Q: What does PET-OMat-S (machine-learned potential) give for Zn2In3 (space group P4/mbm)?
A: The elastic stiffness constant C44 is 0.36 GPa and the ν_H is 0.473.

Q: What does PBEsol give for Na on the Si site (site 2 of 2) in 4H-SiC (space group P6₃mc, hexagonal) (1 in every 16 substituted) (remark: doubtful)?
A: The net spin magnetisation per cell is 0.438 Bohr magnetons and the maximum spin magnetic moment on a single atom is 0.067 Bohr magnetons.

Q: What does HSE06 give for an orthorhombic KCaClBr₂(1 1 0) slab (space group Cmcm, orthorhombic) (d_slab = 12.1 Å)?
A: The surface energy γ is 0.28 J m⁻².

Task: estimate the PBEsol result for neutral antisite Pb on the Se sublattice (site 1 of 3) in trigonal Pb₄Cd₂Se₅Te (space group P3̄m1, trigonal) (36-atom host supercell, chemical potentials taken from the elemental phases).
Answer: formation energy 2.29 eV

Task: estimate the r²SCAN+D3(BJ) result for a sheet of SnZnTe2 (space group P63mc) (2 layers).
Answer: avg. NN distance r_NN 2.705 Å, thickness d from the bottommost to the topmost atom 13.53 Å and mean interlayer d-spacing 8.493 Å

Task: estimate the PET-OMat-S (machine-learned potential) result for Ti3RhIr8 (space group P2/m).
Answer: Debye temperature (elastic) 421.5 K

Task: estimate the AM05 result for a neutral Pt-site vacancy in hexagonal Nb₂PtGa₃ (space group P6₃/mmc, hexagonal) (36-atom host supercell, chemical potentials taken from the elemental phases) (remark: doubtful: it includes the strain energy of another functional's geometry).
Answer: formation energy 2.28 eV

Task: estimate the r2SCAN result for a neutral S-site vacancy in hexagonal V₂SiN₂S₂ (space group P6̄m2, hexagonal) (28-atom host supercell, chemical potentials taken from the elemental phases).
Answer: formation energy 2.30 eV

Task: estimate the r2SCAN result for monoclinic Sc₂CrF₈ (space group C2/m, monoclinic).
Answer: volume 12.7 Å3/atom

Task: estimate the r2SCAN result for tetragonal Rh₈Pd (space group I4/mmm, tetragonal).
Answer: heat of formation 0.03 eV atom⁻¹

Q: What does HSE06 give for the (100) surface of TiTa2Ge2 (space group P4/mbm) (13.4 Å film)?
A: The theoretical bandgap is 0.00 eV.

Task: estimate the N12 result for a cubic Rb₂NaRhF₆(1 1 0) slab (space group Fm3̄m, cubic) (d_slab = 6.0 Å).
Answer: theoretical bandgap 1.88 eV